Simulation summary

SiH4 adsorbed on (111)-oriented, Ni/Si-terminated NiSi after prior adsorption of 1.7 CH2CHCH2 per nm², 1.16 nm² cell
functional: r²SCAN+rVV10//rev-vdW-DF2
remark: the same calculation in rev-vdW-DF2 missed its lab check on clean surfaces; it may split as it lands
adsorbate binding energy (negative = attractive): -0.42 eV

hydroxylated monoclinic HfO2(-111), with 2.3 terminal OH and 2.3 bridging OH per nm², band of the Hf-Cl stretch of Cl bonded to Hf (2 modes per cell) at the reacting site after the step O-HfCl3* + H2O → O-HfCl2(OH)* + HCl (earlier: HfCl4 binds at O-H and loses Cl as HCl), 1.3 nm² cell
functional: rev-vdW-DF2
remark: not checked against measurements; the product may have lower forms; less sure, as it couples to atoms that were held
absolute IR intensity A per cell (E-field perpendicular to the surface): 33 km/mol

hydroxylated MgO(111), with 13.1 bridging OH per nm², band of the rock of CH3 bonded to N (mixed with the antisymmetric N-C stretch of CH3 bonded to N; the 3rd highest in wavenumber of 3 such; 6 modes per cell) at the reacting site after the step O-H* + Hf(NMe2)4 → O-Hf(NMe2)3* + HNMe2, 0.9 nm² cell
functional: rev-vdW-DF2
remark: such values missed their lab check in r2SCAN+rVV10; the product may have lower forms
harmonic band position averaged over modes with intensities as weights: 1046 1/cm

bare (111)-oriented palladium surface, ordered monolayer of the carboxylic acid C19H38O2 (R-COOH → RCOO* + ½ H2, R = octadecyl), 3.81 molecules per nm², 1 per cell
functional: rev-vdW-DF2
remark: r2SCAN+rVV10's magnetism here may be an artefact
number of gauche dihedrals in the tail chains: 0 per cell
average number of molecule–surface bonds: 2 per molecule
average O–Pd bond length (molecule–surface): 2.10 Å

amorphous oxide with a metal composition of In:Ga:Zn = 2:1:3, O atom (bonded to 1 Ga and 2 Zn; 3.58 Å from the defect) at interstitial H (charge -1; as H on metal; nearest metals Zn at 1.5 Å, Zn at 1.8 Å, Zn at 1.9 Å, Zn at 2.9 Å and Zn at 3.4 Å)
functional: HSE06 on r²SCAN geometries
remark: such values missed their lab check; a learned potential made the glass; usually not the lowest form at this charge; includes a lasting rearrangement of the glass
nuclear quadrupole coupling constant C_Q of ¹⁷O: 4.34 MHz

amorphous In-Zn oxide (In:Zn = 5:1), O atom (bonded to 1 In and 3 Zn; 3.29 Å from the defect) at an O vacancy (charge +2; the missing O was bonded to 2 In and 1 Zn; nearest metals Zn at 2.1 Å, In at 2.5 Å, In at 2.5 Å, Zn at 2.6 Å and In at 3.4 Å)
functional: HSE06 on r²SCAN geometries
remark: such values missed their lab check; a learned potential made the glass
nuclear quadrupole coupling constant C_Q of ¹⁷O: 1.18 MHz

Rh in place of one Si atom 3.1 Å below the Ni-terminated δ-Ni2Si(100) surface, axes b < a < c
functional: RPBE on rescaled rev-vdW-DF2 geometries
remark: the same calculation in rev-vdW-DF2 missed its lab check on pure metals; a whole plane shifted sideways, so it may depend on the slab's size
seg. energy (ref. like site at depth 3.5 Å, negative favors this site): -0.12 eV

diamond cubic Si (Fd-3m), Pt on Si's site next to S on Si's site, charge +1, spin 1/2, about C1 symmetry, nucleus: S with 3 Si at 2.33 Å and 1 Pt at 2.45 Å, part of the defect, 2.45 Å from the atom with the most spin
functional: r²SCAN on HSE06 geometries
remark: rough, as it's sensitive to the k-mesh; the isotropic part lacks core polarization
isotropic ³³S hyperfine constant: -2.82 MHz
anisotropic ³³S hyperfine parameter b (A∥ = a + 2b): -0.67 MHz

a-Hf0.5Zr0.5O2 on a-SiO2, O atom (bonded to 1 Si at 1.65 Å and 2 Hf at 2.09 to 2.58 Å; 3.5 Å from the defect's centre; 0.9 Å into the amorphous SiO2 from the interface) at interstitial H (charge +1; 2.0 Å into the amorphous SiO2 from the interface) in a stack
functional: r²SCAN ΔSCF on HSE06 geometries
remark: atoms' shifts narrowly missed their lab check; one small model of the interface; not converged with the cell's size
ΔEB(O 1s) relative to the same atom in the defect-free system: 0.34 eV

NH2/NH-terminated a-Si3N4 (4.3 NH2 nm⁻², 4.3 NH nm⁻²), C atom (in C11H20O2; bonded to 4 C; C-C 1.52 to 1.54 Å) of reacted 2,2,6,6-tetramethyl-3,5-heptanedione (enol) (inserted into a surface Si-N bond), coverage 0.43 per nm²
functional: r²SCAN+rVV10
remark: one small patch, and a learned potential made the glass; the surface is metastable, as it has a lower form; other products may be lower
z coordinate relative to the highest non-hydrogen atom of the slab without adsorbate: 2.3 Å

the reaction HfH(cyclo[CCHCHCHCH])Cl* → Hf(cyclo[CCHCHCHCH])Cl* + H* on Hf/N-terminated HfN(100)
functional: rev-vdW-DF2
remark: this method puts whole depositions too far uphill
energy change of the surface reaction, each species adsorbed on its own: 0.74 eV

transition state of the gas-phase reaction Hf(CH3)2Cp2 + Si(OH)3(Si(OH)3) → Hf(Si(OH)3)(CH3)2Cp + Si(OH)3(cyclo[CHCHCHCHCH]), singlet path; second reactant: a molecular model of an oxygen vacancy, which is an Si-Si bond; surface modeled: silica
functional: ωB97X-D3(BJ)
remark: another of the model's groups binds in the highest saddle, which may lie too low
Mayer bond order for the additional inter-reactant C-H bond: 0.13
sum of Hirshfeld atomic charges Σq over the fragment from reactant 1: 0.02 e

a-InGaO (In:Ga = 1:5), O atom (neighbours Ga at 1.83 Å (which has 4 O), Ga at 1.88 Å (4 O), Ga at 1.92 Å (4 O); 2.42 Å from the defect) at an O vacancy (charge +2; the missing O was bonded to 3 Ga; nearest metals Ga at 2.2 Å, Ga at 2.6 Å, Ga at 2.9 Å, Ga at 3.1 Å and Ga at 3.1 Å)
functional: r²SCAN
remark: not checked against measurements; a learned potential made the glass; without the cell's charged background, about 0.2 eV higher per unit of positive charge; with the core hole its sign may differ
initial-state O 1s core-level binding energy shift relative to the O average in the defect-free film: 1.21 eV
initial-state ΔBE(O 1s) vs. the same atom without the defect: 0.89 eV

a-GaZnO (Ga:Zn = 2:1), O atom (bonded to 1 Ga and 2 Zn; 2.99 Å from the defect) at interstitial H (charge +1; as a hydroxyl; nearest metals Ga at 2.3 Å, Zn at 2.4 Å, Ga at 2.5 Å, Ga at 2.5 Å and Zn at 2.6 Å)
functional: r²SCAN
remark: such values missed their lab check; a learned potential made the glass
nuclear quadrupole coupling constant C_Q of ¹⁷O: 2.91 MHz
EFG asymmetry parameter η: 0.52

ZrN (Fm-3m), vacancy-mediated migration of Sc, on Zr's site, paired with a vacancy of Zr, rich limits set by the pure elements or spontaneous vacancies, ignoring other compounds
functional: optB86b-vdW on r²SCAN geometries
remark: the same calculation in r2SCAN missed its lab check; diffusion in real samples may be far faster
activation energy of diffusion with equilibrium vacancies, Zr-rich: 7.27 eV
activation energy of diffusion with equilibrium vacancies, N-rich: 4.45 eV

hydroxylated bixbyite In2O3(111) surface with 3.4 bridging OH groups per nm², Hf atom (in Cl3Hf; bonded to 3 Cl, and to 3 O of the surface) of reacted HfCl4 (split into Cl3Hf (on In and O) and Cl (on In)), coverage 0.56 per nm²
functional: PBEsol ΔSCF on r²SCAN+rVV10 geometries
remark: its lab check passed, but had no case like this; its calibration, in a metal, may not carry over; other products may be lower; less sure for a transition metal in a compound
Hf 4f7/2 binding energy (referenced to the vacuum level of the adsorbate-free surface, calibrated to one measured line): 20.71 eV